Calculated properties

- 4H-SiC, Si-on-C antisite defect adjacent to a C interstitial, 4H polytype, charge 0, C1 symmetry, local vibrational mode: the 3rd highest of 3, mostly of atoms other than the defect's C, in a phonon gap: r2SCAN (remark: its lab check passed, but had no case like this) harmonic frequency shift on substituting ³⁰Si for ²⁸Si at a neighboring site 1.85 Å from the defect C atom -9.9 cm⁻¹
- Mo (Im-3m), unsupported (100) film with a thickness of 1.1 nm, made, 7 atomic layers, with 10.1 N atoms/nm² adsorbed in an ordered layer on the top face: PBEsol on rescaled r²SCAN geometries (remark: not checked against measurements) adsorption energy per N atom relative to ½ N2 (negative = bound, no ZPE) -2.23 eV
- thermal ALD of RhSi on Si-terminated MnP-type RhSi(011) (axes b < a < c) from [RhCl(CO)2]2, then SiH3N(CH3)2, doses: 10 Pa for 2 s then 100 Pa for 10 s, with 5 s purges: a mean-field microkinetic model on rev-vdW-DF2 (worse than guessing on published processes) (remark: this model missed its lab check; growth from the precursor alone may be false; the model has no sink for the precursor's carbon, so any that stays limits growth; no sign that the precursor is stable; some by-products' volatility is assumed; saturation is unsure, as dense layers rebuild the surface; the film may be impure; a dose's limit may be the assumed depth at some temperatures) T_max of the ALD window (temperature scan from 50 to 400 °C) 350 °C
- Mg on Si's site in a stack of amorphous SiO2 between Ru(0001) electrodes with 1.1 more O per nm², 2.8 Å from the electrode's outer plane at interface 1, at a site bonded to 4 O, 10.5×10¹³ per cm²: HSE06 (remark: one site in one model; another form of the defect shifts it differently; run without spin; only its sign was checked against measurements) electron Schottky barrier shift (positive if the effective work function rises) 1.35 eV
- CoSi2 (Fm-3m), unsupported (110) film with a thickness of 1.13 nm, made, 6 atomic layers: PBEsol on rescaled r²SCAN geometries density of states at the Fermi level 0.390 states/(eV atom)
- tetragonal (P42/nmc) HfO2 with Be on 3.12% of the cation sites and compensating vacancies on 1.56% of the O sites, stress-free, one quasi-random Hf31BeO63 cell: r2SCAN (remark: not checked against measurements; the tetragonal cell is distorted, and is tetragonal only on average; the cell is held, and may deform if free) average ion-clamped dielectric constant ε∞ 4.63
- dissociation of adsorbed CH2C(CH)O into adsorbed CH2C(C)O and H on Ru(10-11): RPBE//rev-vdW-DF2 (remark: not checked against measurements) reaction energy with each species adsorbed separately -0.38 eV
- TiCl3 on Al-terminated gamma-TiAl(110): optB88-vdW//rev-vdW-DF2 (remark: the same calculation in rev-vdW-DF2 missed its lab check) energy of adsorption (negative = exothermic) -2.75 eV, energy of formation from Ti(s), HCl(g) and H2(g) -5.67 eV
- gas-phase reaction Ir(acac)(cod) → Ir(cod) + acac, acac: acetylacetonato, cod: 1,5-cyclooctadiene: ωB97M-V//PBE0-D3(BJ) (remark: not checked against measurements) bond dissociation enthalpy (BDE) at 298 K 491.7 kJ/mol, ΔG_rxn at 298 K and 1 bar 423 kJ/mol, ΔG_rxn at 500 K and 1 bar 375 kJ/mol, ΔG_rxn at 700 K and 1 bar 327 kJ/mol
- amorphous SiO2 with 4.1 OH per nm², C atom (in a molecule with no bond to the surface; bonded to 2 H, C and Si) of intact adsorbed Si(nPr)Cl3, coverage 0.69 per nm²: HSE06 ΔSCF on r²SCAN+rVV10 geometries (remark: not checked against measurements; one small patch, and a learned potential made the glass; the surface is metastable, as it has a lower form) core-level C 1s binding-energy shift (relative to C bonded to 2 H, C and Si in gaseous Si(nPr)Cl3) -0.79 eV
- adsorption system of BH3 on hydroxylated ZrO2(-111) (monoclinic phase), 4.5 bridging OH nm^-2, coverage 0.75 per nm², intact: rev-vdW-DF2//r²SCAN+rVV10 (remark: not checked against measurements; counts from the monomer, though the vapour can be largely dimers; a bond of the surface opens) adsorption energy, defined as E(adsorbate/surface) − E(surface) − E(free adsorbate) -2.02 eV
- amorphous In-Zn oxide (In:Zn = 1:5), O atom (bonded to 1 In and 3 Zn; 2.96 Å from the defect) (the lower in coupling of 2 such) at an O vacancy holding one H (charge +1; as H on metal; the missing O was bonded to 4 Zn; nearest metals Zn at 1.9 Å, Zn at 2.0 Å, Zn at 2.0 Å, Zn at 2.8 Å and Zn at 3.1 Å): HSE06 on r²SCAN geometries (remark: such values missed their lab check; a learned potential made the glass) NQCC C_Q for ¹⁷O -1.56 MHz
- solid Cu(C10H11O2)2 (C10H11O2 has SMILES CC(C)c1cccc([O-])c(=O)c1), molecular crystal, space group P21/c, 2 formula units per primitive cell: r²SCAN+rVV10//rev-vdW-DF2 (remark: the same calculation in rev-vdW-DF2 missed its lab check on differences between like compounds) ΔE_sub (static, no vibrations) 186.9 kJ/mol, ΔH_sub(298 K) estimated as ΔE_static − 2RT 181.9 kJ/mol
- 180° domain wall on (010) in polar orthorhombic (Pca21) HfO2, with the tetragonal pattern reversed and the polar layers in register, which is locally Pbca: PBEsol (remark: not checked against measurements) DW energy -31.4 mJ/m², energy barrier for rigid translation of the entire wall by one step, O crossing the cation plane 231.5 mJ/m², change in polarization across the wall, with oxygen crossing the cation plane 135.6 μC cm⁻²
- erbium-doped AlN, hexagonal BN-like polymorph with planarity enforced, 41.7% cation-site doping, stress-free, one quasi-random Al28Er20N48 cell: LDA (remark: not checked against measurements) cell parameter a 3.552 Å, unit-cell parameter c 4.502 Å
- bixbyite In2O3, C replacing O adjacent to a missing O atom, charge 0: r2SCAN Bader effective charge of an individual O atom at a distance of 4.4 Å from the defect center -1.28 e
- L12 TaIr3 (Pm-3m): RPBE + Boltzmann transport with electron-phonon scattering (remark: the same calculation in r2SCAN missed its lab check) phonon-limited electrical resistivity at 295 K 8.87 μΩ-cm, λ_mfp at 295 K, from ρλ/ρe-ph 15.3 nm
- single Mo adatom on the Ta_0.75Zn_0.25 top layer of Ta(110): r²SCAN+rVV10 (remark: the added element's arrangement is assumed) adatom–surface-atom exchange energy -1.658 eV
- amorphous phase of In-Ga-Zn-O with 1:4:1 cation stoichiometry, In atom (bonded to 5 O; 3.28 Å from the defect) at interstitial H (charge -1; as H on metal; nearest metals Ga at 1.6 Å, Ga at 1.7 Å, Ga at 2.9 Å, Ga at 3.1 Å and Ga at 3.2 Å): HSE06 on r²SCAN geometries (remark: such values missed their lab check, which had only other elements; a learned potential made the glass; usually not the lowest form at this charge) ¹¹⁵In quadrupolar coupling constant C_Q -237 MHz
- one Ne atom on free-standing monolayer 1H-WSe2 with two Se vacancies, one in each face and as close as they can be, at the transition state for passing through: r²SCAN+rVV10 (remark: bonds of the sheet break open; new bonds form within the sheet) perpendicular distance to the sheet mid-plane 0.13 Å, lateral dist. to defect center 1.03 Å, Bader charge on Ne -0.11 e, minimum guest-to-sheet neon–tungsten distance r_min 2.38 Å, pore dilation (average lateral displacement of the closest sheet atoms away from the guest species) 0.84 Å, maximum atomic displacement Δr_max within the membrane 1.80 Å
- the reaction Ni(CO)2* → Ni(CO)* + CO* on Ni/Si-terminated NiSi(010) (axes b < a < c): optB88-vdW//rev-vdW-DF2 (remark: the same calculation in rev-vdW-DF2 missed its lab check) Ea from the adsorbed reactant 0.04 eV
- aqueous [TiO(C2H2O4)(H2O)4]²⁺, octahedral, singlet, ligand bound by 1 carboxyl O, protonated at carboxyl O ×2; ligand, in any protonation state: oxalate: B3LYP-D4/C-PCM with 12 explicit outer waters (remark: a structure keeps a stray imaginary mode) mean length of the Ti–O bonds to the ligand's carboxyl donors 2.500 Å, mean distance from titanium to its oxo oxygen atoms 1.631 Å, mean Ti–O(water) bond distance 2.049 Å, total number of HBs donated to the outer solvating waters 9, number of hydrogen bonds accepted from outer-sphere water molecules 2
- the aqueous cleavage of the Si-N bond of Si(NH2)F2-N(SiH3)2 (a cluster model of silicon nitride) by HF, 3 further explicit waters, etchant at 1 mol/L, associative path: LC-ωPBE-D3(BJ)/SMD//B3LYP-D4 (remark: this method missed its lab check; the change with temperature is unreliable; ωB97M-V's Si-N barriers are far below those from measured etch rates) log10 of the reaction rate per bond in 1/s from the Eyring equation at 80 °C with 1 M etchant 5.2
- gas-phase dissociative ionization e⁻ + WCp(CO)(NO) → WCp(NO) + CO⁺ + 2 e⁻: B2GP-PLYP-D3(BJ)//ωB97X-D3(BJ) (remark: not checked against measurements; the double hybrid and the other functionals disagree; a ground state's spin is unsure) 0 K thermochemical threshold energy 17.32 eV
- reaction Co(tmeda)Cl* + Al(CH3)2Cl2* → Co(tmeda)(CH3)Cl* + Al(CH3)Cl2* on Al/Co-terminated CoAl(110), tmeda: tetramethylethylenediamine: optB88-vdW//rev-vdW-DF2 (remark: this method puts whole depositions too far uphill; a bond is so stretched that an adsorbate may be little more than its pieces; a pose with a barely broken bond is lower) reaction energy with each species adsorbed separately 0.80 eV
- Si, C on a lattice site adjacent to Zn on a lattice site, charge -1, Cs but nearly C3v symmetry, local vibrational mode: the 2nd highest of 3: r2SCAN ν_harm 660 cm⁻¹, harmonic wavenumber for a supercell of 64 lattice sites with single-k-point sampling 647 cm⁻¹, harmonic frequency with ¹³C substituted for ¹²C at the defect C atom 639 cm⁻¹
- gaseous MoF5(SH), name: pentafluoro(sulfanyl)molybdenum: ωB97X-D3(BJ) largest angle subtended at Mo by F and S 165 degrees
- bare Cu(110), reaction SiMe3(NMe2) → SiMe3* + NMe2* (dissociative adsorption), 1.08 nm² cell: RPBE//r²SCAN+rVV10 (remark: r2SCAN+rVV10 missed its lab check on barriers; a lower path may exist) forward reaction barrier from the adsorbed state 1.75 eV, saddle-point energy relative to the separated reactants 2.30 eV, reverse activation energy 1.45 eV, overall energy barrier (largest rise from any state to a later one) 2.30 eV
- the gas-phase ligand exchange MoOF4 + Si2H6 → MoH(O)F3 + SiH3SiH2F: ωB97M-V//ωB97X-D3(BJ) (ωB97X-V for some structures) Eckart tunneling correction factor for the highest transition state at 100 °C 1, Eckart tunneling correction factor for the highest transition state at 200 °C 1, Eckart tunneling correction factor for the highest transition state at 300 °C 1, Eckart tunneling correction factor for the highest transition state at 400 °C 1
- zinc-blende SiGe, Fe interstitial defect, an ordered alloy, charge 0, spin 1, about Td symmetry, nucleus: Ge with 4 Si at 2.39 to 2.42 Å and 1 Fe at 2.80 Å, 2.8 Å from the atom with the most spin, mean of 6 alike: HSE06 site spin magnetisation (Voronoi-cell integration) -0.036 electrons, s-projected spin magnetization within the atom's PAW sphere 0.002 electrons, l = 1 component of the spin population in the atom's PAW sphere -0.017 electrons, d contribution to the site's PAW-sphere spin magnetisation 0.001 electrons
- reaction C6H6* → cyclo[CCHCHCHCHCH]* + H* on Si-terminated tetragonal MoSi2(112) precovered with 16.9 Si per nm², 1.24 nm² cell: harmonic transition-state theory on RPBE//rev-vdW-DF2 (remark: the surface itself rearranges; the layer rearranges into a lower form than its reference; the layer has a lower arrangement that the search missed; counts from the reactant's rearranged layer; the top may be too high, as its layer is in a higher form than the reactant's; the reactant is unbound in this method, so this means little) log10 of the rate constant of the forward reaction in s⁻¹ at 200 °C -5.4, log10 of the rate constant of the forward reaction in s⁻¹ at 300 °C -2.4, log10 of the rate constant of the forward reaction in s⁻¹ at 400 °C -0.2
- aqueous [MgCl(H2O)5]⁺ ion, octahedral, singlet: B3LYP-D4/C-PCM with 12 explicit outer waters average first-shell Mg–Cl distance 2.549 Å, mean Mg–O(water) bond distance 2.092 Å, total number of HBs donated to the outer solvating waters 8, number of hydrogen bonds accepted from outer-sphere water molecules 3